Simulation summary

According to PET-OMat-S (machine-learned potential), rhombohedral Ga1 In1 N4 Y2(11-20) surface (R-3m, rhombohedral) (6.7 Å thick layer) has a surface formation energy of 1.34 J m⁻².
At the SevenNet-0 (machine-learned potential) level, the (0001) surface of HfNi3 (P63/mmc) (6.4 Å film) shows a surface formation energy of 1.76 J m⁻².
According to r2SCAN, the (001) surface of InI (Cmcm) (9.3 Å film) has a surface formation energy of 0.14 J m⁻².
According to SevenNet-0 (machine-learned potential), hexagonal C1 Nb2 O1(11-20) surface (P-6m2, hexagonal) (6.0 Å thick layer) has a surface formation energy of 1.68 J m⁻².
At the LDA level, the (001) surface of C49 TiSi2 (Cmcm) (8.9 Å film) (remark: doubtful: it includes the strain energy of another functional's geometry) shows a surface formation energy of 1.97 J m⁻².
According to SevenNet-0 (machine-learned potential), the (001) surface of RuFe2 (Fmmm) (6.2 Å film) has a surface formation energy of 2.22 J m⁻².
According to PBEsol, α-PbF2(001) surface (Pnma, orthorhombic) (11.5 Å thick layer) has a surface formation energy of 0.20 J m⁻².
According to rigid-ion Morse (force field), the (100) surface of θ-Al2O3 (C2/m) (11.6 Å film) has a surface formation energy of 1.72 J m⁻². In the lab, Al2O3 (phase not stated) shows a mean surface energy of 0.905 J/m² (polycrystal).
At the SevenNet-0 (machine-learned potential) level, the (11-20) surface of MgZnO2 (R3m) (4.9 Å film) shows a surface formation energy of 1.15 J m⁻².
According to SevenNet-l3i5+D3(BJ) (machine-learned potential), tetragonal Mg3 S1 Se2(100) surface (I-4m2, tetragonal) (8.3 Å thick layer) has a surface formation energy of 0.70 J m⁻².
According to PBE+D3(BJ), trigonal Al1 In2 N1 P2(11-20) surface (P3m1, trigonal) (7.7 Å thick layer) (remark: doubtful: it includes the strain energy of another functional's geometry) has a surface formation energy of 0.86 J m⁻².
At the SCC-DFTB (tight binding) level, hcp Ag(0001) surface (P6_3/mmc, hexagonal) (14.5 Å thick layer) shows a surface formation energy of 1.07 J m⁻². In the lab, Ag (Fm-3m) shows a mean surface energy of 1.14 J/m² (crystal-vapour).
According to PBEsol, trigonal Ag1 In1 Sn1(11-20) surface (P3m1, trigonal) (8.5 Å thick layer) (remark: doubtful: it includes the strain energy of another functional's geometry) has a surface formation energy of 0.41 J m⁻².
At the WC level, orthorhombic La1 Sb2(110) surface (Cmce, orthorhombic) (8.9 Å thick layer) (remark: doubtful: it includes the strain energy of another functional's geometry) shows a surface formation energy of 0.99 J m⁻².
At the PET-MAD-S 1.6 (machine-learned potential) level, trigonal Ga1 In1 Sb2(11-20) surface (P3m1, trigonal) (4.5 Å thick layer) shows a surface formation energy of 0.38 J m⁻².
According to PBEsol, cubic Th3 Y1(111) surface (Pm-3m, cubic) (11.5 Å thick layer) has a surface formation energy of 1.10 J m⁻².